Computed values

When 1,2,4-triazole adsorbed on a-SiO2 (4.1 OH/nm²) (in-plane cell area 1.45 nm², pressure of the gas 10 Pa) is calculated with transition-state theory on rev-vdW-DF2//r2SCAN+rVV10 (remark: not checked against measurements; one patch of a glass that a learned potential made; the slab has a lower form), the log10 θeq of the intact molecule at 250 °C, neglecting reactions is -2.5.
We ran r2SCAN + T-matrix and Boltzmann transport on H on O's site in β-Ga2O3 (space group C2/m) (threefold (two tetrahedral Ga neighbors) O site, charge +1, no free-carrier scattering, averaged over directions) (remark: this method missed its lab check on dopants that give free carriers; the defect's scattering is probably a little low) and found that its kL (300 K, defect conc. 1e17 cm⁻³) is 18.7 W/(m·K), its kL (300 K, defect conc. 1e18 cm⁻³) is 18.7 W/(m·K), its kL (300 K, defect conc. 1e19 cm⁻³) is 18.5 W/(m·K), its lattice thermal conductivity κL (300 K, 1e20 defects/cm³) is 16.9 W/(m·K) and its lattice part of the thermal conductivity at 300 K with 1 × 10²¹ defects per cm³ is 11.8 W/(m·K).
When gaseous MoOCl(OtBu)⁻ (doublet, anion of: (tert-butoxo)chlorooxomolybdenum) is calculated with r2SCAN-D4//ωB97X-D3(BJ), the electronic energy of the quartet relative to the doublet is 0.18 eV.
We ran ωB97M-V/SMD//B3LYP-D4 on the aqueous cleavage of the Si-O bond of Si(OH)3-OAs(OH)2 (a cluster model of arsenic-doped oxide) by F⁻ (3 further explicit waters, etchant at 1 mol/L, associative path) (remark: this method missed its lab check) and found that its electronic energy ΔE of the prereaction complex referenced to the free reactants is -69.7 kJ mol⁻¹, its ΔE_elec of TS1 (Si-F formation) vs. separated reactants is -41.6 kJ mol⁻¹, its electronic energy change on forming the intermediate adduct from the isolated reactants is -59.3 kJ mol⁻¹, its electronic energy of TS2 (Si-O bond cleavage) relative to the separated reactants is -35.1 kJ mol⁻¹ and its electronic energy of the product complex relative to the isolated reactants is -51.0 kJ mol⁻¹.